DFT results

We ran r2SCAN+U on a (100)-oriented monoclinic Mn3Hg2O8 surface (C2/m, #12) and found that its ionization energy is 5.66 eV.
We ran a thermal average over PBEsol's bands (fitted to HSE06's) on tetragonal AlMg2AgTe4 (I-42m, #121) and found that its n-type conductivity effective mass from HSE06 bands is 0.180 m_0.